We ran r²SCAN+rVV10 on NaHgAlCl4 (sodium mercury aluminum chloride) (space group P21/m, no. 11) and found that its electron mass within layers is 0.67 m_e, its electron density of states mass is 0.64 m_e, its effective density of conduction states at 300 K is 1.3e+19 per cm³, its distance to the next conduction band is 0.62 eV, its hole mass is 3.6 m_e and its hole mass within layers is 2.5 m_e.
When CrF3 (chromium fluoride) (space group C2/m, no. 12) is calculated with r²SCAN+U+rVV10, the electron mass within layers is 3.6 m_e, the electron density of states mass is 4.5 m_e, the effective density of conduction states at 300 K is 2.4e+20 per cm³, the distance to the next conduction band of its spin is 0.08 eV, the distance to the conduction bottom of the other spin is 0.92 eV and the hole mass is 13 m_e.
When BiInSn2S5 (bismuth indium tin sulfide) (space group Cmc21, no. 36) is calculated with r²SCAN+rVV10, the electron mass within layers is 0.34 m_e, the electron density of states mass is 1.1 m_e, the effective density of conduction states at 300 K is 2.9e+19 per cm³, the distance to the next conduction band is 0.13 eV, the hole mass is 0.98 m_e and the hole mass within layers is 0.75 m_e.
We ran r²SCAN+rVV10 on RuHBr4 (space group C2/c, no. 15) and found that its electron mass within layers is 18 m_e, its electron density of states mass is 11 m_e, its effective density of conduction states at 300 K is 8.8e+20 per cm³, its distance to the next conduction band of its spin is 0.00 eV, its hole mass is 6.3 m_e and its hole mass within layers is 4.3 m_e.
When PdIBr4 (space group P-1, no. 2) is calculated with r²SCAN+rVV10, the electron mass within layers is 2.2 m_e, the electron density of states mass is 3.1 m_e, the effective density of conduction states at 300 K is 1.4e+20 per cm³, the distance to the next conduction band of its spin is 0.22 eV, the hole mass is 8.2 m_e and the hole mass within layers is 7.4 m_e.
We ran r²SCAN+rVV10 on NdIBr2 (space group C2/m, no. 12) and found that its electron mass within layers is 0.91 m_e, its electron density of states mass is 1.0 m_e, its effective density of conduction states at 300 K is 2.5e+19 per cm³, its distance to the next conduction band is 0.35 eV, its hole mass is 1.1 m_e and its hole mass within layers is 1.4 m_e.
When LiVCl4 (lithium vanadium chloride) (space group P-1, no. 2) is calculated with r²SCAN+U+rVV10, the electron mass within layers is 13 m_e, the electron density of states mass is 17 m_e, the effective density of conduction states at 300 K is 1.8e+21 per cm³, the distance to the next conduction band of its spin is 1.17 eV, the hole mass is 4.3 m_e and the hole mass within layers is 3.7 m_e.
When C16H14K2N6O5 (space group C2) is calculated with r²SCAN+rVV10, the electron mass within layers is 3.4 m_e, the electron density of states mass is 3.6 m_e, the effective density of conduction states at 300 K is 1.7e+20 per cm³, the distance to the next conduction band is 0.20 eV, the hole mass is 13 m_e and the hole mass within layers is 8.7 m_e.
We ran r²SCAN+rVV10 on PbIn2PaCl8 (lead indium protactinium chloride) (space group P2/m, no. 10) and found that its electron mass within layers is 49 m_e, its electron density of states mass is 10 m_e, its effective density of conduction states at 300 K is 8e+20 per cm³, its distance to the next conduction band of its spin is 0.00 eV, its distance to the conduction bottom of the other spin is 0.31 eV and its hole density of states mass is 16 m_e.
When CrAsS4 (space group C2/m, no. 12) is calculated with r²SCAN+rVV10, the electron mass within layers is 1.0 m_e, the electron density of states mass is 2.1 m_e, the effective density of conduction states at 300 K is 7.5e+19 per cm³, the distance to the next conduction band of its spin is 0.18 eV, the hole mass is 1.4 m_e and the hole mass within layers is 1.1 m_e.
We ran r²SCAN+rVV10 on VSbS4 (space group C2/m, no. 12) and found that its electron mass within layers is 0.76 m_e, its electron density of states mass is 2.6 m_e, its effective density of conduction states at 300 K is 1e+20 per cm³, its distance to the next conduction band of its spin is 0.20 eV, its hole mass is 1.7 m_e and its hole mass within layers is 1.2 m_e.
When C2H6NaO3PSe (space group P21/c, no. 14) is calculated with r²SCAN+rVV10, the electron mass within layers is 2.6 m_e, the electron density of states mass is 2.5 m_e, the effective density of conduction states at 300 K is 9.7e+19 per cm³, the distance to the next conduction band is 0.23 eV, the hole mass is 7.2 m_e and the hole mass within layers is 4.9 m_e.
When SrMo2O5(SeO3)2 (space group P-1) is calculated with r²SCAN+rVV10, the electron mass within layers is 4.9 m_e, the electron density of states mass is 7.8 m_e, the effective density of conduction states at 300 K is 5.5e+20 per cm³, the distance to the next conduction band is 0.09 eV, the hole mass is 3.5 m_e and the hole mass within layers is 3.8 m_e.
We ran r²SCAN+rVV10 on LiTlCl4 (lithium thallium chloride) (space group C2/m, no. 12) and found that its electron mass within layers is 0.49 m_e, its electron density of states mass is 0.55 m_e, its effective density of conduction states at 300 K is 1e+19 per cm³, its distance to the next conduction band is 4.06 eV, its hole mass is 3.6 m_e and its hole mass within layers is 6.0 m_e.
We ran r²SCAN+rVV10 on PtF4 (space group Cmce) and found that its electron mass within layers is 1.7 m_e, its electron density of states mass is 2.3 m_e, its effective density of conduction states at 300 K is 8.6e+19 per cm³, its distance to the next conduction band is 1.78 eV, its hole mass is 7.6 m_e and its hole mass within layers is 5.1 m_e.
We ran r²SCAN+rVV10 on Y2I2Cl (space group C2/m, no. 12) and found that its electron mass within layers is 1.3 m_e, its electron density of states mass is 3.9 m_e, its effective density of conduction states at 300 K is 1.9e+20 per cm³, its distance to the next conduction band is 0.00 eV, its hole mass is 11 m_e and its hole mass within layers is 12 m_e.
When C12H8Cl2O9Pb2S2 (space group P-1, no. 2) is calculated with r²SCAN+rVV10, the electron mass within layers is 7.2 m_e, the electron density of states mass is 5.7 m_e, the effective density of conduction states at 300 K is 3.4e+20 per cm³, the distance to the next conduction band is 0.00 eV, the hole mass is 4.2 m_e and the hole mass within layers is 7.2 m_e.
When LiAlI4O12 (space group P-1, no. 2) is calculated with r²SCAN+rVV10, the electron mass within layers is 1.4 m_e, the electron density of states mass is 2.0 m_e, the effective density of conduction states at 300 K is 7.1e+19 per cm³, the distance to the next conduction band is 0.24 eV, the hole mass is 4.4 m_e and the hole mass within layers is 4.3 m_e.
We ran r²SCAN+rVV10 on RhSBr (space group C2/m, no. 12) and found that its electron mass within layers is 0.36 m_e, its electron density of states mass is 0.64 m_e, its effective density of conduction states at 300 K is 1.3e+19 per cm³, its distance to the next conduction band is 0.70 eV, its hole mass is 1.6 m_e and its hole mass within layers is 1.6 m_e.
We ran r²SCAN+rVV10 on GaVSe3 (space group P21/m) and found that its electron mass within layers is 1.7 m_e, its electron density of states mass is 3.2 m_e, its effective density of conduction states at 300 K is 1.5e+20 per cm³, its distance to the next conduction band of its spin is 0.00 eV, its hole mass is 1.7 m_e and its hole mass within layers is 1.3 m_e.
We ran r²SCAN+rVV10 on SnSrOSe (space group Pnma, no. 62) and found that its electron mass within layers is 0.50 m_e, its electron density of states mass is 0.96 m_e, its effective density of conduction states at 300 K is 2.4e+19 per cm³, its distance to the next conduction band is 0.00 eV, its hole mass is 0.86 m_e and its hole mass within layers is 1.6 m_e.
When PbN2Br2 (space group C2/m, no. 12) is calculated with r²SCAN+rVV10, the electron mass within layers is 0.35 m_e, the electron density of states mass is 0.93 m_e, the effective density of conduction states at 300 K is 2.2e+19 per cm³, the distance to the next conduction band is 1.44 eV, the hole mass is 3.1 m_e and the hole mass within layers is 2.1 m_e.
We ran r²SCAN+rVV10 on SnZrSe2S2 (space group Pmn21, no. 31) and found that its electron mass within layers is 0.38 m_e, its electron density of states mass is 1.4 m_e, its effective density of conduction states at 300 K is 3.9e+19 per cm³, its distance to the next conduction band is 0.00 eV, its hole mass is 0.90 m_e and its hole mass within layers is 3.1 m_e.
When GaInSeS2 (space group Cmc21, no. 36) is calculated with r²SCAN+rVV10, the electron mass within layers is 0.22 m_e, the electron density of states mass is 0.21 m_e, the effective density of conduction states at 300 K is 2.4e+18 per cm³, the distance to the next conduction band is 0.60 eV, the hole mass is 1.0 m_e and the hole mass within layers is 1.4 m_e.
We ran r²SCAN+rVV10 on GeAsP (space group C2) and found that its electron mass within layers is 0.38 m_e, its electron density of states mass is 1.2 m_e, its effective density of conduction states at 300 K is 3.1e+19 per cm³, its distance to the next conduction band is 1.02 eV, its hole mass is 0.92 m_e and its hole mass within layers is 0.88 m_e.
We ran r²SCAN+rVV10 on V2P4S13 (space group P-1) and found that its electron mass within layers is 36 m_e, its electron density of states mass is 13 m_e, its effective density of conduction states at 300 K is 1.2e+21 per cm³, its distance to the next conduction band of its spin is 0.00 eV, its distance to the conduction bottom of the other spin is 0.00 eV and its hole mass is 8.5 m_e.
When P2O3 (space group P21/c, no. 14) is calculated with r²SCAN+rVV10, the electron mass within layers is 2.2 m_e, the electron density of states mass is 3.8 m_e, the effective density of conduction states at 300 K is 1.9e+20 per cm³, the distance to the next conduction band is 0.00 eV, the hole mass is 1.6 m_e and the hole mass within layers is 1.8 m_e.
When Tl2SeO3 (space group C2/m, no. 12) is calculated with r²SCAN+rVV10, the electron mass within layers is 0.52 m_e, the electron density of states mass is 0.99 m_e, the effective density of conduction states at 300 K is 2.5e+19 per cm³, the distance to the next conduction band is 0.17 eV, the hole mass is 1.5 m_e and the hole mass within layers is 1.3 m_e.
We ran r²SCAN+rVV10 on InBrF2 (space group C2/m, no. 12) and found that its electron mass within layers is 0.43 m_e, its electron density of states mass is 0.46 m_e, its effective density of conduction states at 300 K is 7.7e+18 per cm³, its distance to the next conduction band is 1.93 eV, its hole mass is 2.7 m_e and its hole mass within layers is 3.5 m_e.
We ran r²SCAN+rVV10 on CaZn(TeO3)2 (space group C2/c) and found that its electron mass within layers is 2.6 m_e, its electron density of states mass is 4.2 m_e, its effective density of conduction states at 300 K is 2.1e+20 per cm³, its distance to the next conduction band is 0.25 eV, its hole mass is 5.4 m_e and its hole mass within layers is 4.1 m_e.
When BaGe2Br6 (space group C2/m, no. 12) is calculated with r²SCAN+rVV10, the electron mass within layers is 0.18 m_e, the electron density of states mass is 2.7 m_e, the effective density of conduction states at 300 K is 1.1e+20 per cm³, the distance to the next conduction band is 0.18 eV, the hole mass is 0.39 m_e and the hole mass within layers is 0.26 m_e.
We ran r²SCAN+U+rVV10 on TiV2Cl6 (titanium vanadium chloride) (space group C2/m, no. 12) and found that its electron mass within layers is 23 m_e, its electron density of states mass is 14 m_e, its effective density of conduction states at 300 K is 1.3e+21 per cm³, its distance to the next conduction band of its spin is 0.39 eV, its hole mass is 19 m_e and its hole mass within layers is 13 m_e.